Task: estimate the r2SCAN result for SrPdAl2 [Cmcm, no. 63].
Answer: interband contribution to ε2 at 3 eV 8.6 and interband contribution to ε2 at 5 eV 4.0

Task: estimate the r2SCAN result for La2RuZn3 [R-3m, no. 166].
Answer: interband contribution to ε2 at 3 eV 14 and interband contribution to ε2 at 5 eV 6.3

Task: estimate the r2SCAN result for Ta2NbAl [P4/mmm].
Answer: interband contribution to ε2 at 0.5 eV 50, interband contribution to ε2 at 0.75 eV 43, interband contribution to ε2 at 1 eV 36, interband contribution to ε2 at 1.25 eV 36, interband contribution to ε2 at 1.5 eV 36 and interband contribution to ε2 at 2 eV 29

Q: What does r2SCAN give for RhPt4Cu3 [I4/mmm, no. 139]?
A: The interband contribution to ε2 at 0.5 eV is 159, the interband contribution to ε2 at 0.75 eV is 94, the interband contribution to ε2 at 1 eV is 95, the interband contribution to ε2 at 1.25 eV is 52, the interband contribution to ε2 at 1.5 eV is 38 and the interband contribution to ε2 at 2 eV is 25.

Task: estimate the r2SCAN result for Ti3VGa2 [Cmmm].
Answer: interband contribution to ε2 at 3 eV 19 and interband contribution to ε2 at 5 eV 8.9

Q: What does r2SCAN give for NiZn2 [Pnma]?
A: The interband contribution to ε2 at 0.5 eV is 55, the interband contribution to ε2 at 0.75 eV is 39, the interband contribution to ε2 at 1 eV is 42, the interband contribution to ε2 at 1.25 eV is 38, the interband contribution to ε2 at 1.5 eV is 22 and the interband contribution to ε2 at 2 eV is 14.

Task: estimate the r2SCAN result for Li6CrH8 [Fm-3m, no. 225].
Answer: interband contribution to ε2 at 3 eV 1.2 and interband contribution to ε2 at 5 eV 1.9

Task: estimate the r²SCAN+rVV10 result for Ti2TeSe3 [Pm].
Answer: interband contribution to ε2 at 0.5 eV 9.3, interband contribution to ε2 at 0.75 eV 19, interband contribution to ε2 at 1 eV 17, interband contribution to ε2 at 1.25 eV 21, interband contribution to ε2 at 1.5 eV 20 and interband contribution to ε2 at 2 eV 8.4

Task: estimate the r2SCAN result for ordered AgGa0.5Al1.5 [P63/mmc, no. 194].
Answer: interband contribution to ε2 at 0.5 eV 135, interband contribution to ε2 at 0.75 eV 108, interband contribution to ε2 at 1 eV 97, interband contribution to ε2 at 1.25 eV 64, interband contribution to ε2 at 1.5 eV 52 and interband contribution to ε2 at 2 eV 29

Q: What does r2SCAN give for Mg14GaSi [Amm2, no. 38]?
A: The interband contribution to ε2 at 3 eV is 4.3 and the interband contribution to ε2 at 5 eV is 0.86.

Q: What does r2SCAN give for LiAg2ZnCl6 [P1, no. 1]?
A: The interband contribution to ε2 at 3 eV is 0.41 and the interband contribution to ε2 at 5 eV is 0.99.

Q: What does r2SCAN give for Ir2HfSn [P63/mmc, no. 194]?
A: The interband contribution to ε2 at 0.5 eV is 28, the interband contribution to ε2 at 0.75 eV is 40, the interband contribution to ε2 at 1 eV is 21, the interband contribution to ε2 at 1.25 eV is 15, the interband contribution to ε2 at 1.5 eV is 16 and the interband contribution to ε2 at 2 eV is 17.

Task: estimate the r2SCAN result for Ta2PtAl3 [R-3m, no. 166].
Answer: interband contribution to ε2 at 3 eV 15 and interband contribution to ε2 at 5 eV 10

Task: estimate the r2SCAN result for NbSb2 [C2/m, no. 12].
Answer: interband contribution to ε2 at 3 eV 21 and interband contribution to ε2 at 5 eV 15

Task: estimate the r2SCAN result for Y2Pt4AgGa3 [P-4m2, no. 115].
Answer: interband contribution to ε2 at 0.5 eV 99, interband contribution to ε2 at 0.75 eV 51, interband contribution to ε2 at 1 eV 36, interband contribution to ε2 at 1.25 eV 26, interband contribution to ε2 at 1.5 eV 22 and interband contribution to ε2 at 2 eV 12

Task: estimate the r2SCAN result for EuCu2Ga3 [P6/mmm, no. 191].
Answer: interband contribution to ε2 at 0.5 eV 119, interband contribution to ε2 at 0.75 eV 43, interband contribution to ε2 at 1 eV 25, interband contribution to ε2 at 1.25 eV 25, interband contribution to ε2 at 1.5 eV 30 and interband contribution to ε2 at 2 eV 25